Simulation summary

* LiTl2YCl6 [P21/c]: r2SCAN+rVV10 computed band gap 4.51 eV
* tetragonal CuBe2GaTe4 [I-42m]: HSE06 computed band gap 1.61 eV
* monoclinic CsAgBeF4 [P2_1/m]: r2SCAN computed band gap 3.18 eV
* Sc2Cr4Ga3N3 [C2/c]: HSE06 computed band gap 0.69 eV
* orthorhombic RhIr3 [Cmmm]: HSE06 computed band gap 0.00 eV
* YVRh2Bi2 [Pmn21]: r2SCAN computed band gap 0.45 eV
* rhombohedral CsNa2CeBr6 [R3]: r2SCAN+U computed band gap 2.14 eV
* rhombohedral YMgSe2 [R3m]: HSE06 computed band gap 0.00 eV
* orthorhombic YBi2IrO8 [Cmmm]: HSE06 computed band gap 0.31 eV
* monoclinic Ag5MnSe5 [C2/m]: HSE06 computed band gap 0.00 eV
* tetragonal Ba4Co2S4I5 [I4/m]: HSE06 computed band gap 1.65 eV
* hexagonal Ca2Co3O8 [P6_3mc]: HSE06 computed band gap 2.15 eV
* monoclinic CrSO4·3H2O [Cc]: HSE06 computed band gap 4.49 eV
* orthorhombic Ca3RhAg2 [Cmmm]: r2SCAN computed band gap 0.00 eV
* KCuPO4 [P21]: r2SCAN computed band gap 1.45 eV
* monoclinic TlGeVTe3 [P2_1/m]: r2SCAN+rVV10 computed band gap 0.00 eV
* monoclinic Fr2NaTiF6 [C2/m]: HSE06 computed band gap 3.22 eV
* monoclinic Ce3NpZr2N6 [C2/m]: HSE06 computed band gap 0.00 eV
* monoclinic CsAgPaTe3 [P2_1/m]: r2SCAN+rVV10 computed band gap 0.72 eV
* C6H10F6N2Si [P2/c]: HSE06 computed band gap 5.45 eV
* trigonal Bi2Mg4O9 [P-3c1]: HSE06 computed band gap 2.85 eV
* monoclinic CsHfSe2F [P2_1/m]: r2SCAN+rVV10 computed band gap 1.77 eV
* trigonal ordered Ba0.5Ca0.5AgBi [P-3m1]: HSE06 computed band gap 0.00 eV
* monoclinic Y5CuSe4 [C2/m]: HSE06 computed band gap 0.00 eV